First-principles data

crystal  symmetry  system  method  result
LuLa3O6  R-3  neutral oxygen vacancy (VO) (site 1 of 2), supercell of 40 atoms  HLE17  computed widest gap near the Fermi level 3.272 eV; computed gap between filled and empty levels 0.147 eV
Mg14ZrNi  P-6m2  neutral Mg vacancy (next to 12 Mg), 32-atom cell  optPBE-vdW  density of states within about 0.4 eV of the Fermi level 0.549 states/eV per atom
NbTiO4  Pmma  (100) facet, 5.8 Å thick layer  r2SCAN+D3(BJ)  electron affinity 3.9 eV
HfLaGe3  P6_3/mmc  -  PBEsol  volume 21 Å³ per atom
hexagonal perovskite Nb4Ba5O15  -  nickel-on-niobium substitution (NiNb) (3-fold site), site fraction 1/4  HSE06  lattice constant a 5.732 Å; lattice constant c 11.70 Å; mean distance from the doped site to its 3 nearest neighbours 1.741 Å; change in volume per atom -3.011 %
CaMgF4  -  (001) film, about 8 Å thick (on the ordered crystal's own axes), with H for the outermost F  r2SCAN  computed band gap 5.2 eV
Ga2Ag3  R-3  (0001) facet, 10.7 Å thick layer  HSE06  density of states within about 0.2 eV of the Fermi level 0.235 states/eV per atom
TlHgCl  -  (100) thin film, about 9 Å thick, orientation given in the ordered crystal's axes, with fluorine in place of the outermost chlorine  r2SCAN  electron affinity 3.1 eV